| crystal | symmetry | experimental value | functional | formation energy from the elements [eV per atom] |
|---|---|---|---|---|
| Cu2CdSiSe4 | #82 | - | DFT-r2SCAN | -0.46 |
| CsYO2 | #194 | - | DFT-HSE06 | -2.70 |
| CsCuCl2 | Cmcm | - | r²SCAN+rVV10 | -1.48 |
| Rb3Lu2(PO4)3 | #15 | - | DFT-r2SCAN | -2.87 |
| CuZnPS4 | I-4 | - | DFT-HSE06 | -0.49 |
| Ag2HgI4 | I-4 | - | DFT-PBE | -0.30 |
| NbMnRh6 | Fm-3m | - | DFT-PBE | -0.30 |
| PtSe2 | #166 | - | r²SCAN+D4 | -0.44 |
| Ba2Zn3I | #166 | - | r²SCAN+rVV10 | -0.66 |
| KLu2F7 | #65 | - | r²SCAN+rVV10 | -4.15 |
| Cu3PS4 | #31 | - | r²SCAN+rVV10 | -0.38 |
| CeNiBe | #189 | - | DFT-PBE | -0.22 |
| CaGa3 | #141 | - | r²SCAN+rVV10 | -0.50 |
| TeCl2 | C2 | - | r²SCAN+rVV10 | -0.48 |
| Ca3Cu8Sn4 | #186 | - | DFT-r2SCAN | -0.31 |
| MgPd | P4/mmm | - | DFT-r2SCAN | -0.72 |
| MgRh6Ir | #225 | - | DFT-r2SCAN | -0.18 |
| K2HfS2F2 | C2/m | - | r²SCAN+rVV10 | -2.65 |
| CsScO2 | #122 | - | DFT-PBEsol | -2.75 |
| PdAs2 | Pa-3 | - | r²SCAN+rVV10 | -0.36 |
| HgAlCl4 | P-1 | - | r²SCAN+D4 | -1.47 |
| KIO3 | #121 | KIO3 (P1): formation enthalpy -501.4 kJ/mol (298 K) | DFT-r2SCAN | -0.99 |
| TaOCl2 | #12 | TaOCl2 (phase not stated): formation enthalpy -188 kcal/mol | r²SCAN+rVV10 | -2.16 |
| Ge7SiAs8Se8 | #43 | - | r²SCAN+rVV10 | -0.22 |